Computed values

Within G0W0@ωB97X-D3(BJ)//ωB97X-D3(BJ), gaseous IrCp(CO)(NH3) (name: ammine(carbonyl)(cyclopentadienyl)iridium) (remark: not checked against measurements) is found to have a binding energy of occupied level 7 (counted from the highest, with levels of like energy grouped) of 12.9 eV, a binding energy of occupied level 8 (counted from the highest, with levels of like energy grouped) of 13.4 eV, a binding energy of occupied level 9 (counted from the highest, with levels of like energy grouped) of 13.8 eV, a binding energy of occupied level 10 (counted from the highest, with levels of like energy grouped) of 13.9 eV, a binding energy of occupied level 11 (counted from the highest, with levels of like energy grouped) of 14.0 eV and a binding energy of occupied level 12 (counted from the highest, with levels of like energy grouped) of 14.4 eV.
the decomposition of surface-bound H₂ to 2 surface-bound hydrogen atoms on Mo(110) already carrying 10.7 F per nm² (supercell area of 1.12 nm²) was studied in harmonic transition-state theory on optB88-vdW//rev-vdW-DF2 (remark: the same calculation in rev-vdW-DF2 missed its lab check on clean surfaces' barriers; the layer has a lower arrangement that the search missed; any barrier to entering the layer is left out), where its log10 of the reaction probability per collision from the gas (300 °C, if the layer doesn't block it) equals -2.5.
A substitutional W impurity at the Al site (W_Al) in w-AlN (charge +1, spin 1, about C3v symmetry, nucleus: Al with 4 N at 1.89 to 1.91 Å, 3.26 Å from the atom with the most spin, mean of 3 alike) was studied in HSE06 (remark: the isotropic part lacks core polarization), where its principal ²⁷Al hyperfine value (smallest in size) equals 8.44 MHz, its principal ²⁷Al hyperfine value (middle in size) equals 8.61 MHz and its principal ²⁷Al hyperfine value (largest in size) equals 11.5 MHz.
the aqueous reaction CH3C(O)OOH + Si(OH)3(Si(GeH3)2(SiH3)) → CH3COOH + Si(OH)3(OSi(GeH3)2(SiH3)) (undissociated molecules at 1 mol/L in pure water, no explicit solvent) was studied in ωB97M-V/SMD//B3LYP-D4 (remark: checked against only a few measurements), where its Gibbs energy of reaction at 25 °C equals -515.9 kJ/mol and its electronic energy of reaction equals -523.3 kJ/mol.